- Cu2HgSnTe3Se (space group Cm): r²SCAN+rVV10 C44 28.5 GPa, C55 27.6 GPa, C66 12.6 GPa, C15 -1.0 GPa, C25 -0.1 GPa, C35 -0.8 GPa
- Mg2Ir3In (space group Cmmm): r2SCAN shortest Mg–Ir distance 2.68 angstrom, shortest Ir–In distance 2.72 angstrom
- Th2Zn2In (space group Cmmm): r2SCAN ρλ figure of merit along the worst transport axis 28.6 ×10⁻¹⁶ Ω m²
- Li3Pa2USe6 (space group C2/m): r2SCAN Pa 6d projected DOS at the Fermi level (states/eV per Pa atom) 0.33, Pa 5f projected DOS at the Fermi level (states/eV per Pa atom) 1.27, U 6d projected DOS at the Fermi level (states/eV per U atom) 0.66, U 5f projected DOS at the Fermi level (states/eV per U atom) 0.32, Se 4p projected DOS at the Fermi level (states/eV per Se atom) 0.042
- BaZn2(SeO3)2Cl2 (space group R-3m): r2SCAN (remark: elastically unstable) density ρ 4.55 g cm⁻³
- BaPdIn6 (space group P4/mmm): r2SCAN (remark: metallic, and in good metals electrons carry most of the heat) carrier thermal conductivity at 300 K according to the Wiedemann–Franz law 44 W m⁻¹ K⁻¹, Pugh's ratio B/G 2.16, compressional wave velocity 3.42 km/s, transverse elastic wave velocity v_t 1.83 km/s, average elastic wave velocity v_m 2.04 km/s, Debye temp. 204 K, κ_min 0.44 W m⁻¹ K⁻¹
- YAgBi2S5 (space group Cmc2_1): r²SCAN+rVV10 shifted to the HSE06 gap computed blueshift of the absorption onset from the bandgap 0.51 eV, direct optical absorption onset E_onset at 10 μm⁻¹ 2.89 eV, absorption coefficient at 589 nm from direct transitions 1.5 per μm, limiting efficiency of a 0.5-micrometre-thick solar cell based on the direct absorption spectrum 15.0 %
- ScMnAu4 (space group P4/mmm): r2SCAN density of states at the Fermi energy including spin-orbit interaction 0.36 per eV per atom
- Sc5TiZn6 (space group Cmmm): r2SCAN ρλ figure of merit along the worst transport axis 20.2 ×10⁻¹⁶ Ω m²
- C16H16I2O14Zn2 (space group C2): r²SCAN+rVV10 conduction-band effective mass along b 18 m_e, conduction-band effective mass at 17° from [101] 26 m_e
- C27H24FeN2 (space group P1): r²SCAN+rVV10 shifted to the HSE06 gap refractive index at 589 nm at 13° to the c axis 1.76, real part of the refractive index at 589 nm with the electric field 27° off the b axis 1.91, index of refraction at 589 nm along a principal axis tilted 21° from a 1.97
- CaMnCoAs2 (space group Cm): r2SCAN As 4p electron count per atom (filled states) 4.4, occupied As 4p band center relative to the Fermi level -3.32 eV